| compound | case | functional | remark | result |
|---|---|---|---|---|
| H-terminated Si(100)-(2×1) (one H per dimer atom) | etch step (*Si)2(*SiH)SiF + HF(g) + H2O(g) → (*Si)(*SiH)SiF2 + *SiH + H2O(g) (HF breaking the Si-Si back bond, with H2O as the proton's relay; doped with P; P in place of a subsurface Si, two bonds from the site), 1.18 nm² surface cell | RPBE//r²SCAN+rVV10 | r2SCAN+rVV10 missed its lab check on barriers; for very heavy doping, and the dopant's effect is uncertain by about 0.1 eV | reverse activation energy relative to the adsorbed products 0.96 eV |
| SiO₂ on strained Si₀.₇₅Ge₀.₂₅(110), lattice-matched in-plane to Si | Si dangling bond (backed by three Si, a centre of the Pb family) near the interface, 0.7 Å into the Si0.75Ge0.25 from interface 2, total charge 0, reaction: Si-H + H2O → Si-OH + H2 | RPBE | one path at one site in one model; the bonds that change differ from those named; the products have a lower arrangement; not checked against measurements | activation energy of the reverse reaction 0.90 eV |
| near-interface Ga dangling bond backed by three N, SiO₂ on the polar faces of GaN | 0.7 Å into the GaN from interface 1, the Ga face, (0001), of GaN against SiO2, total charge 0, reaction: among the atoms of Ga-H + H′2, a step that breaks Ga-O, Ga-H and H-H and forms Ga-H and H-H | DFT-r2SCAN | one path at one site in one model; a more direct path may be much lower; the products have a lower arrangement; not checked against measurements | activation energy of the reverse reaction 0.24 eV |
| an O vacancy near the interface of nitrided SiO2 on the polar faces of 4H-SiC | 2.3 Å into the amorphous SiO2 from interface 1, the Si face, (0001), of 4H-SiC against nitrided SiO2, total charge +1, reaction: Si-H-Si → Si-Si + H on a nearby anion | DFT-HSE06 | one path at one site in one model; a higher saddle may be missing; the products have a lower arrangement; not checked against measurements | activation energy of the reverse reaction 1.43 eV |